## tantalum germanide (TaGe2) (space group #139), lattice fixed to that of WGe2
PBE results
remark: doubtful: differences from other cells or methods may come from unequal k-meshes, smearings or other settings
lowest optical phonon at the zone centre (negative if imaginary): 186.2 cm⁻¹

## InI3 (space group P21/c), -1.5% biaxial strain in the (001) plane
r²SCAN+D3(BJ) results
lattice constant a: 9.720 Å
lattice constant b: 6.030 Å
lattice constant c: 12.42 Å
density: 4.743 g/cm³
mean distance to the nearest neighbour: 2.717 Å
shortest distance from In to its first shell of neighbours: 2.668 Å
expt.: unstrained InI3 (P21/c): density = 4.68 g/cm³

## intermetallic Ru3Rh (space group #187), lattice fixed to that of Ru3Co
r2SCAN results
density of states within about 0.2 eV of the Fermi level: 0.762 states/eV per atom
mean Fermi velocity: 5.844 10⁵ m/s

## ruthenium nickel phosphide (Ru3Ni3P4) (space group #25), +1.6% uniaxial deformation along [001]
PBE results
lattice constant a: 3.166 Å
lattice constant b: 6.777 Å
lattice constant c: 6.056 Å
density: 7.709 g/cm³
mean distance to the nearest neighbour: 2.256 Å
shortest distance from P to its first shell of neighbours: 2.188 Å